Crystal, Space group, Functional, Result, lab value
YZnAsO, No. 186, r2SCAN+rVV10, net magnetization 0.00 μB/atom, -
L12 TiNi3, Pm-3m, DFT (r2SCAN), formation enthalpy -0.45 eV atom⁻¹, "TiNi3 (hexagonal, P63/mmc): formation enthalpy = -33.5 kcal/mol (298 K)"
NaCaAlTeO6, No. 4, r2SCAN+rVV10, shear modulus μ 104 GPa; modulus of elasticity in tension 259 GPa, -
yttrium digermanate (Y2Ge2O7), No. 92, DFT (r2SCAN), density 5.02 g cm⁻³; decomposition energy (negative if stable) 8 meV per atom; cohesion energy 6.11 eV atom⁻¹, -